Computed values

tetragonal K2SbF6 (P4_2/mnm, tetragonal); DFT-r2SCAN; E(VB) − E(VB−1) in the spin channel of the valence-band maximum: 0.00 eV
monoclinic Na2VCl6 (P2_1/c, monoclinic); r2SCAN+U; V magnetic moment: 0.98 μ_B